Calculated properties

trigonal Ga4TeSe2S [P3m1], P-on-Te substitution, 1/4 substitution
functional: PBE+D3(BJ)
cell length a: 3.780 angstrom
unit-cell parameter c: 15.78 angstrom
doped-site bond distance d_avg, averaged over the 3 nearest neighbours: 2.320 angstrom
change in average atomic volume: -2.788 %

orthorhombic ordered WGe0.5Si1.5 (010) surface [Cmmm], 11.9 Å thick layer
functional: PBEsol
computed energy gap: 0.00 eV

NiCr2Te4 [C2/m]
functional: PBE
heat of formation: -0.16 eV per atom

GaAlN2 [P3m1], (11-20) surface, 9.4 Å film
functional: PBEsol
conduction band minimum below the vacuum level: 3.55 eV

rutile molybdenum dioxide (100) surface, 9.3 Å thick layer
functional: PBE
WF: 4.71 eV
expt.: MoO2 (P21/c): work function = 5.9 eV (photoemission spectroscopy)

orthorhombic Ti-W compound TiW2 (100) surface [Fmmm], 9.5 Å thick layer
functional: EAM (force field)
E_surf: 2.45 J m-2

antifluorite potassium sulphide (111) surface, 4.2 Å thick layer
functional: vdW-DF-cx
ionization potential (IP): 2.74 eV

InBTeF4 [F-43m], As substituting for Te, 1 in 4
functional: revPBE
remark: doubtful: the average over energy may be far from the value at the Fermi level itself, and can even change the other way
average DOS within approximately ±0.4 eV of the Fermi level: 0.267 states/eV per atom

monoclinic Bi3SbSe2Te4 [Cm], 2D slab, 2L
functional: PBE+D3(BJ)
mean nearest-neighbour distance: 2.981 angstrom
thickness t measured between outermost atomic centres: 17.30 angstrom
average interlayer spacing: 9.903 angstrom

CrGeTe2 [Pnnm], (100) surface, 13.6 Å film
functional: PBE
average DOS within approximately ±0.2 eV of the Fermi level: 0.265 states/eV per atom
degree of spin polarisation around EF: 99.43 %
maximum local spin moment: 3.458 μB

wolframite-type scandium niobate (001) surface, 10.1 Å thick layer
functional: HSE06
conduction band minimum below the vacuum level: 3.16 eV

tetragonal Pb2ZrTiO6 (PZT 50/50) [I4mm], F-on-O substitution (site 2 of 3), 8.33% F substitution
functional: PBEsol
computed maximum gap around the Fermi energy: 2.484 eV
computed electronic gap between occupied and empty levels: 0.000 eV